Calculated properties

With N12, we obtain for MoW<sub>2</sub>Nb<sub>3</sub> (space group P2/m) a volume of 16.5 Å3/atom.
With DFT (LDA), we obtain for BaZnGa3 (space group I-4m2) a volume of 20.7 Å3/atom.
Calculations on NaKS (space group P4/nmm) with mBEEF yield a volume of 27.8 Å3/atom.
Calculations on Ca6SnPbNF (space group F-43m) with DFT-HSE06 yield a volume of 23.8 Å3/atom.
With HSE06+D3, we obtain for Zn2OCl2 (space group P-3m1) a volume of 16.2 Å3/atom.
With DFT-r2SCAN, we obtain for KNa<sub>2</sub>PO<sub>4</sub> (space group I-42m) a volume of 13.8 Å3/atom.
Calculations on chalcopyrite zinc tin antimonide with DFT-PBEsol yield a volume of 31.0 Å3/atom.
Calculations on Li2Tl2STe3 (space group C2) (-0.5% biaxial strain in the (001) plane) with DFT-PBEsol yield a volume of 30.3 Å3/atom.
With DFT-r2SCAN, we obtain for Ta5V (space group Cmmm) a volume of 17.3 Å3/atom.
With DFT-r2SCAN, we obtain for Hg<sub>3</sub>Ti<sub>2</sub>Hf (space group P4/mmm) a volume of 19.2 Å3/atom.
With DFT-HSE06, we obtain for InTi<sub>2</sub>B<sub>2</sub> (space group Cmmm) a volume of 12.5 Å3/atom.
With DFT-r2SCAN, we obtain for PbSnNb<sub>10</sub> (space group C2/m) (uniaxial [100] strain of -1.5%) a volume of 18.6 Å3/atom.